DFT results

## ordered In₀.₈₇₅Al₀.₁₂₅P (space group F4̄3m), temperature: 300, grain: 1
Boltzmann equation in r2SCAN+rVV10 results
orientation-averaged phonon thermal conductivity at room temperature from r²SCAN Boltzmann transport calculations: 35.75 W m⁻¹ K⁻¹
lattice thermal conductivity along the least conductive direction at room temperature (BTE, r2SCAN): 35.75 W m⁻¹ K⁻¹
ratio of largest to smallest principal lattice thermal conductivity at room temperature from the phonon Boltzmann equation at the r²SCAN level: 1.00
⟨Γ/ω⟩ (phonon BTE, r2SCAN, 300 K): 0.41 %
κl,avg at room temperature and grain size d = 1 nm from r²SCAN Boltzmann transport calculations: 0.446 W m⁻¹ K⁻¹

## LiNbO3-type magnesium metastannate, temperature: 300, grain: 20
Boltzmann equation in r2SCAN results
orientation-averaged phonon thermal conductivity at room temperature from r²SCAN Boltzmann transport calculations: 17.89 W m⁻¹ K⁻¹
lattice thermal conductivity along the least conductive direction at room temperature (BTE, r2SCAN): 16.57 W m⁻¹ K⁻¹
ratio of largest to smallest principal lattice thermal conductivity at room temperature from the phonon Boltzmann equation at the r²SCAN level: 1.24
⟨Γ/ω⟩ (phonon BTE, r2SCAN, 300 K): 1.02 %
fraction of the phonon thermal conductivity carried by interband tunneling at room temperature (r2SCAN BTE): 1.47 %
direction-averaged κL (r2SCAN, 300 K, 20 nm grains): 4.74 W m⁻¹ K⁻¹
measured: MgSnO3 (phase not stated): thermal conductivity = 0.0761 W/(cm K), or 7.61 W/(m K) (317.3 K, bulk density 5.18 g/cm3, water absorption 0.26%)